According to rev-vdW-DF2//r2SCAN+rVV10, bis(ethylcyclopentadienyl)ruthenium adsorbed on a full inhibitor layer of ethanethiol (bound by EtSH → C2H5S* + ½ H2; 5.0 per nm²), less one molecule per cell, on clean TiN(100) surface (in-plane cell area 1.78 nm²) (remark: not checked against measurements) has a molecular ΔE_ads (negative for binding) of -0.85 eV. At the transition-state theory on ωB97M-V//r2SCAN+rVV10 level, the reaction [C6H5N]H* + ZnEt2 → [C6H5N]ZnEt* + C2H6 (ZnEt2 = diethylzinc) at a full inhibitor layer of aniline (bound by aniline + OH* → C6H6N* + H2O; 4.2 per nm²) on OH-terminated amorphous HfO2 (6.7 OH nm⁻²) (cell footprint 1.19 nm², gas pressure set to 10 Pa) (remark: not checked against measurements; one patch of a glass that a learned potential made; with estimated vibrations) shows a log k (base 10, k in s⁻¹) for the surface reaction from the adsorbed state at 250 °C of -6.3. At the transition-state theory on optB88-vdW//r2SCAN+rVV10 level, the reaction [C6H13S]* + Ru(EtCp)2 → EtCp* + [C6H13S]Ru(EtCp) (Ru(EtCp)2 = bis(ethylcyclopentadienyl)ruthenium) at a full inhibitor layer of hexanethiol (bound by HexSH → C6H13S* + ½ H2; 5.7 per nm²), less one molecule per cell, on bare Ru(0001) (1.57 nm² cell, gas at 10 Pa) (remark: not checked against measurements; an inhibitor lifts off the surface, over an unknown barrier; from a constrained structure, not a true saddle; includes a rearrangement of the surface; the top may be a constrained point on the way into the layer; with estimated vibrations) shows a log k (base 10, k in s⁻¹) for the surface reaction from the adsorbed state at 250 °C of -20.2. According to transition-state theory on optB88-vdW//r2SCAN+rVV10, tris(tert-butoxy)(hydroxy)silane adsorbed on a full inhibitor layer of aniline (bound by aniline → C6H6N* + ½ H2; 2.7 per nm²) on clean (110) facet of W (cell footprint 1.48 nm², gas pressure set to 10 Pa) (remark: not checked against measurements; with estimated vibrations) has a common logarithm of the fraction of sites occupied by the intact molecule at equilibrium at 250 °C, disregarding reactions of -4.0. According to r2SCAN+rVV10, MoCl5 adsorbed on a full inhibitor layer of (dimethylamino)trimethylsilane (bound by SiMe3(NMe2) + H* → SiC3H9* + C2H7N; 2.5 per nm²) on low-cristobalite SiO2(101) carrying 4.9 single (non-geminal) silanols per nm² (in-plane cell area 1.63 nm²) has a minimum Cl(molecule)–H(inhibitor) distance of 2.79 Å, a precursor Mo height relative to the top of the undisturbed layer (highest heavy atom) of 2.2 Å and a total Bader charge of the adsorbed molecule of -0.02 e. At the r2SCAN+rVV10 level, tris(dimethylamino)silane adsorbed on a full inhibitor layer of aniline (bound by aniline → C6H6N* + ½ H2; 5.4 per nm²) on clean (111) facet of Cu (in-plane cell area 1.48 nm²) (remark: not checked against measurements) shows a molecular ΔE_ads (negative for binding) of -0.44 eV.